Computed values

We ran r2SCAN+rVV10 on NaLi$_{11}$CuAu$_{5}$Sn$_{6}$ [P3m1, #156] and found that its magnetization M is 0.00 μB per atom.